{"compound": "(CH3)3CNH2 adsorbed on Ir(111) precovered with 7.8 NH per nm²", "system": "1.03 nm² cell", "method": "rev-vdW-DF2", "remark": "this method missed its lab check on clean surfaces; the layer has a lower arrangement that the search missed; it binds differently on the clean surface", "change in adsorbate binding energy from the clean surface (positive = weakened, negative = strengthened) [eV]": 0.94}
{"compound": "C", "space_group": "Fd-3m", "system": "Al on C's site next to S on C's site, charge 0, spin 1/2, about Cs symmetry, nucleus: C with 4 C at 1.51 to 1.55 Å, 3.92 Å from the atom with the most spin, mean of 2 alike", "method": "hybrid DFT (HSE06)", "isotropic ¹³C hyperfine coupling constant [MHz]": 30.3, "anisotropic ¹³C HFC A_aniso (A∥ = A_iso + 2A_aniso) [MHz]": 1.88, "spin-up minus spin-down electron count in the atom's Voronoi cell [electrons]": 0.021, "s-orbital spin population in the atom's PAW sphere [electrons]": 0.004, "local p-channel spin population (PAW-sphere projection) [electrons]": 0.008}
{"compound": "Pd substituting for Al at the (211) twin boundary in θ-CuAl2", "system": "one solute atom per 0.74 nm²", "method": "DFT (PBEsol)", "remark": "not checked against measurements", "Rice-Wang change in work of separation per solute atom, solute at its most stable site on either fracture surface (negative if embrittling) [eV]": -0.01}
{"compound": "splitting of surface-bound SiH₂Cl₂ into adsorbed SiHCl₂ and one hydrogen adatom on the silicon-terminated (101̄2) face of TaSi₂ precovered with 7.9 bromine atoms per square nanometer", "system": "1.53 nm² of surface per periodic cell", "method": "optB88-vdW//rev-vdW-DF2", "remark": "not checked against measurements; the surface itself rearranges; an adsorbed state may be short-lived; it may split as it lands; the layer rearranges into a higher form than its reference, and a lower one may exist; the layer has a lower arrangement that the search missed; may include a further rebuilding of the surface", "ΔE_rxn (species adsorbed separately) [eV]": 0.58}
{"compound": "alpha-quartz SiO2", "space_group": "P3221", "system": "Sn on Si's site next to interstitial H, in its lowest form at each charge", "method": "hybrid DFT (HSE06)", "remark": "not checked against measurements", "relaxation volume of the defect with charge 0 [Å^3]": 33.2}
{"compound": "Al₂O₃ on arsenic-terminated (001) In₀.₅Ga₀.₅As", "system": "As atom (bonded to 1 Ga at 2.48 Å, 1 In at 2.69 Å and 1 Al at 2.73 Å; 2.3 Å from the defect's centre; 0.8 Å into the In0.5Ga0.5As from the interface) at an As dangling bond (backed by one Al, one Ga and one In) with added OH (charge -1; spin moment 1 μB; 0.1 Å into the In0.5Ga0.5As from the interface) in a stack", "method": "HSE06 ΔSCF", "remark": "atoms' shifts narrowly missed their lab check; one small model of the interface; the alloy is an ordered stand-in; the mean of any spin-split line; the passivant doesn't stay bonded at the defect; the defect has rebonded away from its first site", "shift in the arsenic 3d core-electron binding energy from its mean inside the pristine In₀.₅Ga₀.₅As [eV]": -0.36}
{"compound": "Sn-doped polar orthorhombic ZrO₂ (Pca2₁) with Sn on 6.25% of cation sites", "system": "ε = -2% (biaxial), (111) film, Zr₃₀Sn₂O₆₄ SQS supercell, uniform P reversal along the tetragonal-mediated path", "method": "r2SCAN+rVV10", "cell volume per cation at the saddle point [Å^3]": 33.55, "calculated bandgap (at the transition state) [eV]": 4.44}
{"compound": "wurtzite ZnO", "space_group": "P63mc", "system": "Cr on Zn's site, net spin 2 μB at charge +2 and 3 μB at charge +1", "method": "DD-r2SCAN + one-dimensional multiphonon theory with HSE06 coupling", "remark": "from an extrapolated curve; other routes probably dominate; such values missed their lab check badly, and real capture can be far faster", "electron capture cross-section σn at 300 K via direct multiphonon emission, defect charge q = +2 before capture [cm²]": 2.8e-16}
{"compound": "IrAl3", "space_group": "P63/mmc", "system": "cleavage on the (01-12) plane, Na3As-type structure, cut between atomic planes 0.89 Å apart, with Ir and Al outermost on both sides", "method": "DFT (r2SCAN)", "energy per unit area to pull the two half-crystals rigidly apart by 1.4 Å [J m-2]": 2.716, "energy per unit area to pull the two half-crystals rigidly apart by 1.9 Å [J m-2]": 3.152, "energy per unit area to pull the two half-crystals rigidly apart by 2.6 Å [J m-2]": 3.416, "energy per unit area to pull the two half-crystals rigidly apart by 3.6 Å [J m-2]": 3.547, "ideal work of separation (rigid, fully separated) [J m-2]": 3.606}
{"compound": "cubic AsGa", "space_group": "F4̄3m", "system": "Si substituting for Ga at the Ga-core 60° perfect dislocation, Burgers vector 1/2⟨110⟩, line along ⟨110⟩, glide plane (111), core structure: glide set, with a 5/7 ring and a single period, one defect per 16.0 Å of line", "method": "DFT (r2SCAN)", "remark": "this method missed its lab check in Si; includes the potential of a charged line, which depends on the cell", "segregation energy from the bulk (charge state +1) to the dislocation core (charge state -1), Fermi level at mid-gap, sign chosen so that positive means attraction [eV]": 0.48, "binding energy to the dislocation in charge state +1 (positive = attractive) [eV]": 0.40}
{"compound": "bare Rh(111)", "system": "gain peak (mostly the umbrella of CH3 bonded to three Rh) in the infrared difference spectrum (after less before, reacting groups only, field normal to the surface, 20 cm-1 line width) of the step InMe3 → InMe2* + Me*, 1.0 nm² cell", "method": "r2SCAN+rVV10", "remark": "such values missed their lab check in r2SCAN+rVV10; the product may have lower forms", "ν̃_harm [1/cm]": 1186}
{"compound": "free-standing (1̄11) slab of monoclinic (P21/c) ZrO₂ with 6 cation layers", "system": "Zn-doped in the top cation layer, 1 Zn on Zr sites and 1 oxygen vacancy per 44 Å², unpassivated", "method": "one-shot HSE06 on r2SCAN+rVV10 orbitals and geometries", "remark": "not checked against measurements", "energy of solution with wurtzite ZnO as reactant and monoclinic ZrO₂ as product [eV per Zn]": 0.331}
{"compound": "L12 Al3Sc(111) / 4 atomic planes of Mo2N (fcc metal with ordered N in half of its octahedral holes)(001) / L12 Al3Sc(111) junction", "system": "listed from the bottom up, matched at 3:5:3 surface cells, strained by up to 2.6%, close-packed rows parallel, the two leads twinned", "method": "PBEsol + Landauer transport", "remark": "the same calculation in r2SCAN missed its lab check on sharp joins of pure metals; an idealized interface", "AR [fΩ m²]": 4.64, "average probability of electron reflection [%]": 71.7, "Landauer–Büttiker conductance per unit area [×10¹⁵ S/m²]": 0.1544}
{"compound": "tetragonal F₂Mg", "space_group": "P4₂/mnm", "system": "rutile structure, uniaxial tensile stress along [100]", "method": "DFT (r2SCAN)", "transverse strain perpendicular to the loading direction and to [010] at 1% tensile strain [%]": -0.1, "transverse strain perpendicular to the loading direction and to [010] at 2.5% tensile strain [%]": -0.3, "transverse strain perpendicular to the loading direction and to [010] at 5% tensile strain [%]": -0.6, "transverse strain perpendicular to the loading direction and to [010] at 7.5% tensile strain [%]": -0.9, "transverse strain perpendicular to the loading direction and to [010] at 10% tensile strain [%]": -1.2, "transverse strain perpendicular to the loading direction and to [010] at 12.5% tensile strain [%]": -1.4}
{"compound": "Ga7AlAs8", "space_group": "F-43m", "system": "W on Ga's site, an ordered alloy, on the 4a site with 4 As neighbours at a mean 2.46 Å", "method": "DD-RSH-CAM", "ZPL for capture of a valence-band hole (initial charge state 0) [eV]": 0.95, "relaxation energy for hole capture in charge state 0 [eV]": 0.18, "avg. phonon energy (h⁺ capture at q = 0) [meV]": 22, "Huang–Rhys factor (lower bound) for hole capture in the 0 charge state": 8.2, "crossing-point barrier for nonradiative multiphonon hole capture by the center in charge state 0 [eV]": 0.86, "luminescence peak if a centre of charge 0 captures a hole radiatively [eV]": 0.78}
{"compound": "vapor-phase GeH₂ insertion into a bond of SiHCl₃ producing GeH₂ClSiHCl₂", "method": "CCSD(T)//ωB97X-D3(BJ)", "H(products) − H(reactants) at 298 K [kJ mol⁻¹]": -144.5}